formula, system, theory, shortest Si-Mo distance from the solute [Å], Bader charge of the Si solute [e], Voronoi volume of the Si solute [Å³]
Si at the Σ9 (221)[1-10] symmetric tilt grain boundary in bcc Mo, "most stable site, one solute atom per 0.89 nm²", DFT-r2SCAN, 2.40, -0.60, 14.2